Compound & Space group & System & Method & Remark & Result \\
\hline
CuZnTe2 & P3m1 & - & PBEsol+D3(BJ) & - & computed band gap 0.00 eV \\
AsNbO4 & P-1 & sheet, 2 layers & HISS+SOC & - & electron affinity χ 2.82 eV \\
(110)-oriented YScRuAg surface & P4mm & slab thickness = 9.3 Å & HSE06 & doubtful & density of states within about 0.2 eV of the Fermi energy 0.578 states/eV per atom \\
SrS2O & Aea2 & - & r2SCAN & doubtful: the cell and its end members may not have kept one structure & mixing energy relative to SrS3 and SrO3 in the Aea2 structure 104.8 meV atom⁻¹ \\
NbVO5 & Pnma & Ge-for-O substitution (site 3 of 4), 1 of 20 replaced & HSEsol & doubtful: differences from other cells or methods may come from unequal k-meshes, smearings or other settings & maximum local spin moment 1.503 Bohr magnetons \\
SrMoO4 (strontium molybdate) & Cmcm & (100) surface plane, slab thickness = 7.6 Å & PBEsol & - & E_vac − E_VBM 7.49 eV \\
Ca3Ag2F8 & P2/m & (001) surface, 9.6 Å film & r2SCAN+D3(BJ)-ATM & - & E_vac − E_VBM 6.50 eV \\
Fe3Ni & Pm-3n & Pt-for-Ni substitution, 12.5% Pt doping & PBEsol+DMFT & - & long-time d-shell moment in the paramagnet (maximum over sites) 2.072 Bohr magnetons; largest instantaneous d-electron local moment 2.510 Bohr magnetons \\
L12 Pt3In & Pm-3m & Al-for-Pt substitution, 1 of 24 replaced & r2SCAN & - & cell length a 4.014 Å; average distance from the dopant site to its 12 nearest neighbors 2.802 Å; atomic volume change ΔΩ/Ω0 -0.034 % \\
(110)-oriented Sr5AgZn4 surface & P4/mmm & slab thickness = 5.4 Å & r2SCAN & - & mean NN distance 3.002 Å; film thickness t from the outermost nuclear positions 4.141 Å; smallest interatomic separation 2.739 Å \\
ScZr3Pd12 & P4/mmm & neutral Zr-on-Pd antisite (site 1 of 5), 32-atom cell, from the pure elements & PBEsol & - & E_form 2.39 eV \\
In5AlP3As3 & P1 & neutral P interstitial, 24-atom cell & r2SCAN & - & maximum change in position of a host atom 1.492 Å \\
Ta2V3Mo & R-3m & - & AM05 & - & density of states within about 0.4 eV of the Fermi energy 0.761 states/eV per atom \\
(100)-oriented Ag2AlF5 surface & Immm & slab thickness = 9.2 Å & r2SCAN+D3(BJ)+SOC & doubtful: it includes the strain energy of another functional's geometry & surface formation energy 0.75 J/m^2 \\
Ga2Al3BSb6 & Cm & - & r2SCAN & - & nearest-neighbor distance averaged over Sb atoms 2.506 Å \\
tetragonal WO3 & P4/ncc & Ni substituting for W, 12.5% Ni & r2SCAN & - & net spin magnetic moment per cell 2 Bohr magnetons \\